Computed values

## amorphous InGaZnO4, Zn atom (bonded to 4 O; 2.52 Å from the defect) at an O vacancy holding two H (charge +2; as one H on metal and a hydroxyl; the missing O was bonded to 3 In and 1 Ga; nearest metals In at 2.1 Å, In at 2.2 Å, Ga at 2.3 Å, In at 2.4 Å and Ga at 3.4 Å)
r2SCAN meta-GGA results
remark: such values missed their lab check; a learned potential made the glass
quadrupole coupling C_Q of ⁶⁷Zn: 15.8 MHz
field-gradient asymmetry η: 0.83

## α-quartz silicon dioxide, vanadium substitutional on Si, lowest-energy configuration for each charge state
DD-r²SCAN results
remark: not checked against measurements
transition level above valence band (+1/0): 3.83 eV
pressure coefficient of the transition level's height above the valence band (+1/0): 47 meV/GPa
pressure coefficient of the transition level's depth below the conduction band (+1/0): 82 meV/GPa